{"compound": "monoclinic (P21/c) Hf0.5Zr0.5O2 with Sm on 12.5% of the cation sites and compensating vacancies on 3.12% of the O sites", "system": "stress-free, one quasi-random Hf14Zr14Sm4O62 cell", "method": "r2SCAN+rVV10", "O effective coordination number": 3.3, "average bond length of O [Å]": 2.143}
{"compound": "gas-phase reaction Si(iPr)F3 → SiHF3 + propene", "method": "transition-state theory on PBE0-D3(BJ)", "remark": "not checked against measurements", "log10(k∞/s⁻¹) at 200 °C": -24.5, "log10(k∞/s⁻¹) at 300 °C": -18.0, "log10(k∞/s⁻¹) at 400 °C": -13.3}
{"compound": "reaction Mo(Cp)* + O* → Mo(cyclo[CCHCHCHCH])* + OH* on Mo(321)", "method": "harmonic transition-state theory on RPBE//rev-vdW-DF2", "200 °C forward rate constant per site at unit coverages, log10(k/s⁻¹)": 0.6, "300 °C forward rate constant per site at unit coverages, log10(k/s⁻¹)": 2.8, "400 °C forward rate constant per site at unit coverages, log10(k/s⁻¹)": 4.4, "log₁₀(k_−1/s⁻¹), reverse step, per site with θ = 1 for each reacting adsorbate, T = 300 °C": 3.5}
{"compound": "the reaction SiH2F2* → SiHF2* + H* on Ni/Si-terminated NiSi(111)", "method": "rev-vdW-DF2", "remark": "not checked against measurements", "surface reaction energy ΔE, each adsorbate in its own cell [eV]": -1.14}
{"compound": "near-interface oxygen vacancy in a-HfO2/a-In2O3", "system": "interface 2, depth 0.3 Å into a-In2O3, CN(Hf) = 2, CN(In) = 2, Fermi energy at the a-In2O3 VBM, molecular O2 as reference", "method": "DFT (r2SCAN)", "remark": "one site in one model; not checked against measurements", "E^f (q = 0) [eV]": 4.54}
{"compound": "amorphous multicomponent oxide with In, Ga and Zn cations in a mole ratio of 3:1:2", "system": "Zn atom (bonded to 4 O; 2.43 Å from the defect) at interstitial H (charge +1; as a hydroxyl; nearest metals Zn at 2.4 Å, In at 2.7 Å, In at 2.7 Å, In at 2.7 Å and Ga at 3.4 Å)", "method": "DFT (r2SCAN)", "remark": "not checked against measurements; a learned potential made the glass; without the cell's charged background, about 0.2 eV higher per unit of positive charge; with the core hole its sign may differ", "initial-state Zn 1s core-level binding energy shift relative to the Zn average in the defect-free film [eV]": -0.06, "Zn 1s BE shift (initial state only, same atom, defective minus pristine) [eV]": 0.27}
{"compound": "dissociation of adsorbed MoO2(NH3)Cl2 into adsorbed MoO2(NH3)Cl and Cl on Mo/N-terminated β-Mo2N(001)", "method": "harmonic transition-state theory on RPBE//rev-vdW-DF2", "log10 kf(200 °C) in s⁻¹": 9.4, "log10 kf(300 °C) in s⁻¹": 10.0, "log10 kf(400 °C) in s⁻¹": 10.5, "log₁₀(k_−1/s⁻¹), reverse step, per site with θ = 1 for each reacting adsorbate, T = 300 °C": 11.8}
{"compound": "SiH2(NEt2)2 adsorbed on bare α-Al2O3(0001)", "system": "coverage 0.73 per nm², intact", "method": "r2SCAN+rVV10", "remark": "partly dissociated, with a bond stretched by over 18%", "Bader net charge on the adsorbed molecule or its fragments [e]": 0.00, "VL shift upon adsorption [eV]": -0.46}
{"compound": "trimethylgallium (TMG) on pristine AlN(10-10)", "system": "coverage 1.08 per nm², reacted: split into GaCH3 (on Al and N) and 2 × CH3 (on Al), 2 Ga-C bonds opened", "method": "HSE06-D3//r2SCAN+rVV10", "remark": "not checked against measurements; other products may be lower", "adsorption energy with surface reaction, referenced to the gas-phase molecule (exothermic negative) [eV]": -2.83}
{"compound": "gas-phase reaction HfCl3(StBu) → HfCl3(SH) + Me2C=CH2", "method": "r2SCAN-D4//PBE0-D3(BJ)", "remark": "not checked against measurements", "ΔrH(298 K) [kJ mol⁻¹]": 77.6}
{"compound": "the gas-phase ion-pair formation e⁻ + IrCl3Br → IrCl3⁺ + Br⁻ + e⁻", "method": "ωB97M-V//ωB97X-D3(BJ)", "remark": "not checked against measurements; a ground state's spin is unsure", "0 K thermochemical limit for the reaction [eV]": 7.88}
{"compound": "gaseous SnMe2(SiH3)", "system": "name: dimethyl(silyl)tin", "method": "ωB97X-D3(BJ)", "zero-point energy correction [eV]": 2.632}
{"compound": "SrAg5", "space_group": "No. 191", "system": "at the r2SCAN equilibrium geometry", "method": "PBEsol + Boltzmann transport with a constant mean free path", "remark": "not checked against measurements", "[ρ(B) − ρ(0)]/ρ(0) (orbital, B ⊥ J, mean of three axes, Bλ = 100 T nm) [%]": 4.0, "[ρ(B) − ρ(0)]/ρ(0) (orbital, B ⊥ J, mean of three axes, Bλ = 1000 T nm) [%]": 67, "longitudinal orbital magnetoresistance Δρ/ρ at Bℓ = 100 T nm, averaged over three axes [%]": 2.0, "longitudinal orbital magnetoresistance Δρ/ρ at Bℓ = 1000 T nm, averaged over three axes [%]": 27}
{"compound": "gas-phase reaction Sn(NHtBu)4 → Sn(NH2)(NHtBu)3 + Me2C=CH2", "method": "PBE0-D3(BJ)", "magnitude of the imaginary frequency at the transition state [1/cm]": 1100, "breaking C-H bond length in the transition state [Å]": 1.682, "breaking N-C bond length in the transition state [Å]": 1.561, "N-H distance of the forming bond at the TS [Å]": 1.144}
{"compound": "Ca and Nb co-doped wurtzite GaN (33.3% and 16.7% of cation sites, respectively)", "system": "cell and ions relaxed to zero stress, single Ga24Ca16Nb8N48 SQS cell", "method": "DFT (r2SCAN)", "remark": "not checked against measurements; functionals disagree widely", "electromechanical coupling factor kt² [%]": 1.7}
{"compound": "amorphous InGaO_x (In/Ga = 3/1)", "system": "O atom (bonded to 3 In; 3.70 Å from the defect) at an O vacancy (charge 0; the missing O was bonded to 1 In and 2 Ga; nearest metals Ga at 2.0 Å, In at 2.0 Å, Ga at 2.7 Å, Ga at 3.2 Å and In at 3.5 Å)", "method": "DFT (r2SCAN)", "remark": "not checked against measurements; a learned potential made the glass; with the core hole its sign may differ", "initial-state O 1s core-level binding energy shift relative to the O average in the defect-free film [eV]": -0.21, "O 1s BE shift (initial state only, same atom, defective minus pristine) [eV]": -0.01}
{"compound": "amorphous Si2N2O with 1.7 NH2, 3.4 OH and 3.4 NH per nm²", "system": "MoCl5 adsorbed on a full inhibitor layer of (dimethylamino)trimethylsilane (bound by SiMe3(NMe2) + H* → SiC3H9* + C2H7N; 2.5 per nm²), less one molecule per cell,, 1.18 nm² cell", "method": "HSE06-D3(BJ)//r2SCAN+rVV10", "remark": "not checked against measurements; its electronic state is in doubt; one patch of a glass that a learned potential made; the slab has a lower form", "ΔE_ads for the molecularly adsorbed state (negative = stable) [eV]": -0.75}
{"compound": "amorphous InGaZnO4 of low density (5.24 g/cm³)", "system": "Zn atom (bonded to 4 O and 1 H; to 4 O without the defect; 1.76 Å from the defect) at an O vacancy holding two H (charge 0; as two H on metals; the missing O was bonded to 2 In and 2 Zn; nearest metals In at 1.9 Å, In at 2.2 Å, Zn at 2.3 Å, Zn at 2.3 Å and Ga at 3.4 Å)", "method": "HSE06 on r2SCAN geometries", "remark": "such values missed their lab check; a learned potential made the glass", "⁶⁷Zn quadrupolar coupling constant C_Q [MHz]": 29.0}
{"compound": "gas-phase dissociation BMe(OMe)2⁺ → BMe(OMe)⁺ + OCH3", "method": "ωB97M-V//ωB97X-D3(BJ)", "remark": "not checked against measurements", "dissociation energy at 0 K [eV]": 1.40}
{"compound": "indium antimonide", "space_group": "No. 216", "system": "substitutional Tl on the In site at the (111) intrinsic stacking fault, q = 0", "method": "r2SCAN (VASP)", "remark": "not checked against measurements; no larger than its uncertainty", "change in the fault energy per 1% of sites (of the In sites, estimated for a dilute random solution) [mJ/m²]": 0.1}
{"compound": "Si + Cd system (two neutral atoms in free space)", "system": "lowest-energy spin-unrestricted solution found", "method": "scalar-relativistic r2SCAN", "spin-squared expectation value ⟨S²⟩ at 0.5 Å": 0.00, "spin-squared expectation value ⟨S²⟩ at 0.6 Å": 0.00, "spin-squared expectation value ⟨S²⟩ at 0.7 Å": 0.00, "spin-squared expectation value ⟨S²⟩ at 0.8 Å": 2.01, "spin-squared expectation value ⟨S²⟩ at 0.9 Å": 2.01, "spin-squared expectation value ⟨S²⟩ at 1 Å": 2.01}
{"compound": "NH3-mediated In–O bond hydrolysis in In(OH)2(H2O)–OIn(OH)2(H2O) (In2O3 cluster model) in water", "system": "3 additional explicit water molecules, 1 M etchant, hydrolysis", "method": "LC-ωPBE-D3(BJ)/SMD//B3LYP-D4", "remark": "this method missed its lab check; the change with temperature is unreliable; the metal has fewer neighbors than in many solids, so may react far more easily than its film; the metal may hold too few waters; ωB97M-V's barriers on metals are below measured ones; forms with a further bridge, which can be much lower, were left out", "log10(k_Eyring/s⁻¹) per bond at 80 °C with 1 mol/L etchant": 7.4}
{"compound": "Hf0.5Zr0.5O2 in the tetragonal P42/nmc structure with La replacing 6.25% of the cations, charge-balanced by vacancies on 1.56% of the O sites", "system": "cell and ions relaxed to zero stress, single Hf15Zr15La2O63 SQS cell", "method": "DFT (r2SCAN)", "remark": "the same calculation in r2SCAN+rVV10 missed its lab check; the tetragonal cell is distorted, and is tetragonal only on average", "energy referenced to the polar Pca21 structure [meV per formula unit]": 18.8}
{"compound": "SiN:H (amorphous, H content 20 at.%, model Si44N62H26)", "system": "reaction Si-H + HBr → Si-Br + H2 of one molecule with one Si-H bond, single representative site, d(Si–H) = 1.47 Å, attacked Si coordination: 1 H + 3 N, leaving H coordination: 1 Si", "method": "transition-state theory on r2SCAN+rVV10", "remark": "not checked against measurements; the glass is a bond-switching model; the highest of 2 saddles; rough, as the saddle's unstable mode wasn't resolved; no tunnelling or back reaction", "log10 of the attempt frequency in s⁻¹ at 25 °C, including the zero-point energy factor": 12.7, "base-10 logarithm of the unimolecular rate constant in s⁻¹ for reaction of the pre-reactive complex at 400 °C": 6.4, "log10 of the number of reactions per bond per second at 400 °C when equilibrated with the gas at 1 bar": -5.3, "log10 of the attempt frequency in s⁻¹ at 400 °C, including the zero-point energy factor": 12.5, "base-10 logarithm of the unimolecular rate constant in s⁻¹ for reaction of the pre-reactive complex at 900 °C": 9.0, "log10 of the number of reactions per bond per second at 900 °C when equilibrated with the gas at 1 bar": -0.7}